[PBEsol] LiSr4Nb3O12 (#229): average volume per atom = 12.8 Å^3/atom
[PET-OMAD-S+D3(BJ) (machine-learned potential)] ordered BaGaAlSe2.5S1.5 (#1): average volume per atom = 25.5 Å^3/atom